Computed values

Compound; Space group; System; Functional; Remark; Surface energy per unit area [J/m²]
Ti4C2O; C2/m; (001) surface, 9.2 Å film; r2SCAN meta-GGA; -; 2.3
LiBaAlF6; P312; (11-20) surface, 5.1 Å film; vdW-DF-C09; doubtful: it includes the strain energy of another functional's geometry; 0.7
sodium zinc arsenate; I-4, tetragonal; (100)-oriented surface, 5.1 Å thick layer; r2SCAN meta-GGA; -; 0.4
CdMgSSe; Cm, monoclinic; (010)-oriented surface, 10.4 Å thick layer; r2SCAN+D4; -; 0.5
MgBa3Ge2; Ibam, orthorhombic; (010)-oriented surface, 7.7 Å thick layer; DFT-LDA; doubtful: it includes the strain energy of another functional's geometry; 0.5
Ca2NH; R-3m; (11-20) surface, 10.6 Å film; r2SCAN+rVV10; -; 1.4
AlLiRb2H6; Fm-3m, cubic; (110)-oriented surface, 5.6 Å thick layer; HSE06 hybrid DFT; -; 0.3
PdNbTiHf; P4mm, tetragonal; (110)-oriented surface, 9.2 Å thick layer; DFT (PBEsol); -; 2.1
Y3Se2; R-3c, rhombohedral; (10-11)-oriented surface, 5.7 Å thick layer; DFT (PBEsol); -; 0.9
AuSrP; I4_1md, tetragonal; (100)-oriented surface, 4.3 Å thick layer; r2SCAN meta-GGA; -; 0.9
Al2GaN3; I-4m2, tetragonal; (100)-oriented surface, 6.3 Å thick layer; r2SCAN meta-GGA; -; 2.3
MoWTa2C4; P3m1, trigonal; (11-20)-oriented surface, 5.9 Å thick layer; DFT (PBEsol); -; 3.4
InMgSrBa; F-43m, cubic; (110)-oriented surface, 11.7 Å thick layer; MACE-MPA-0 (machine-learned potential); -; 0.4
Cu2AgRu; P3m1, trigonal; (11-20)-oriented surface, 5.3 Å thick layer; HSE06 hybrid DFT; doubtful: it includes the strain energy of another functional's geometry; 1.5
Mo2W2V7; C2/m, monoclinic; (100)-oriented surface, 16.2 Å thick layer; HSE06 hybrid DFT; doubtful: it includes the strain energy of another functional's geometry; 3.2
CsO3Br; R3m, rhombohedral; (11-20)-oriented surface, 6.4 Å thick layer; HISS+SOC; doubtful: it includes the strain energy of another functional's geometry; 0.1
Ni2Ti6N; C2/m, monoclinic; (110)-oriented surface, 11.4 Å thick layer; HSE06 hybrid DFT; doubtful: it includes the strain energy of another functional's geometry; 2.4
AgPdSrAs2; P4/nmm, tetragonal; (100)-oriented surface, 4.4 Å thick layer; vdW-DF; doubtful: it includes the strain energy of another functional's geometry; 0.7
GaNiPdMn; I-4m2, tetragonal; (100)-oriented surface, 9.5 Å thick layer; HSE06 hybrid DFT; doubtful: it includes the strain energy of another functional's geometry; 1.5
IrHfCa; P4/nmm, tetragonal; (100)-oriented surface, 6.7 Å thick layer; r2SCAN+SOC; doubtful: it includes the strain energy of another functional's geometry; 1.4
CoPd2; Immm; (001) surface, 4.0 Å film; BEEF-vdW; -; 1.6
Fe2V3; P4/mmm, tetragonal; (110)-oriented surface, 8.1 Å thick layer; r2SCAN+rVV10; doubtful: it includes the strain energy of another functional's geometry; 2.8
Pd3Pt4Sb; I4/mmm, tetragonal; (100)-oriented surface, 4.0 Å thick layer; DFT (PBEsol); -; 1.8
actinium oxybromide; P4/nmm, tetragonal; (101)-oriented surface, 11.1 Å thick layer; DFT (PBEsol); -; 0.8
pentamagnesium digallide; C2/c, monoclinic; (001)-oriented surface, 11.3 Å thick layer; MACE-MPA-0 (machine-learned potential); -; 0.7
VMnSb2O8; Cmmm, orthorhombic; (100)-oriented surface, 9.7 Å thick layer; SevenNet-l3i5 (machine-learned potential); -; 0.9
CaCoF4; I41/a; (001) surface, 10.9 Å film; r2SCAN meta-GGA; -; 0.7
Cs2PbF6; P-3m1; (10-10) surface, 11.1 Å film; DFT-LDA; doubtful: it includes the strain energy of another functional's geometry; 0.2
GaAg6Au5; Immm, orthorhombic; (001)-oriented surface, 11.9 Å thick layer; DFT (PBEsol); -; 1.2
Al2NiTa; P4/mmm, tetragonal; (110)-oriented surface, 10.0 Å thick layer; vdW-DF-C09; doubtful: it includes the strain energy of another functional's geometry; 2.3
AlTiN2; R-3m, rhombohedral; (11-20)-oriented surface, 5.8 Å thick layer; DFT (PBEsol); -; 3.0
Fe3Sc2Si; P6_3/mmc, hexagonal; (10-10)-oriented surface, 8.5 Å thick layer; HSE06 hybrid DFT; doubtful: it includes the strain energy of another functional's geometry; 1.7